Calculated properties

When PtSnS in Pca21, no. 29 is calculated with r²SCAN, the theoretical E_gap is 0.8 eV.
When AgRuTeO6 in P-31c (at 300 K) is calculated with r²SCAN, the median speed of heat-carrying phonons along the lowest-κ direction is 1.2 km/s and the median relaxation time τ of the heat carriers in the most thermally resistive direction is 11 ps.
We ran r²SCAN on Li3SbS3 in Pna21 and found that its elastic tensor component C44 is 15.6 GPa, its elastic tensor component C55 is 19.7 GPa and its elastic tensor component C66 is 13.7 GPa.
When D022 TaNi3 in I4/mmm is calculated with r²SCAN, the superconducting Tc (mu* = 0.10) is 0.00 K and the superconducting Tc (mu* = 0.16) is 0.00 K.
We ran r²SCAN on Li4Sm3Ge4 in Immm and found that its maximum phonon frequency is 467 cm^-1, its arithmetic mean of the phonon frequencies is 215 cm^-1, its ΘD from the first moment of the phonon DOS is 413 K, its largest frequency gap in the phonon band structure is 69 cm^-1, its energy of zero-point lattice vibrations is 40.0 meV atom⁻¹ and its specific heat at constant volume at 298 K is 0.318 kJ/(kg K).
When ZnTe in F-43m, no. 216 is calculated with r²SCAN+rVV10 and r²SCAN, the conduction-band Fröhlich electron–phonon coupling constant is 0.238, the electron polaron stabilization energy is 6.1 meV, the electron effective mass including polaronic renormalisation is 0.12 m₀, the Frohlich coupling strength for holes is 0.495, the hole polaron binding energy is 13 meV and the polaron-renormalized hole effective mass is 0.56 m₀.
We ran r²SCAN with spin–orbit coupling on holes in CaMoN3 in C2/m (remark: The undoped crystal's own electrons and holes change the coefficient by 10 μV/K or more up to 10¹⁹ per cm³ at 900 K, and the second set's often at heavier doping and lower temperature too. Those values hang on the gap, and on giving electrons and holes the same relaxation time. r2SCAN usually makes a gap too narrow. HSE06 gives these bands a gap of 1.73 eV) and found that its thermopower at 600 K for a doping level of 1e+18 cm⁻³ is 811 μV/K, its thermopower at 600 K for a doping level of 1e+19 cm⁻³ is 614 μV/K, its thermopower at 600 K for a doping level of 1e+20 cm⁻³ is 415 μV/K and its thermopower at 600 K for a doping level of 1e+21 cm⁻³ is 212 μV/K.
We ran r²SCAN on ZnPdScO4 in C2/c, no. 15 (at 600 K) and found that its cubic anharmonicity of the forces at classical thermal amplitudes as a percentage of the harmonic term is 25, its four-phonon percentage of the total scattering rate of heat-carrying phonons is 10 and its coherence contribution to lattice thermal conductivity in percent is 6.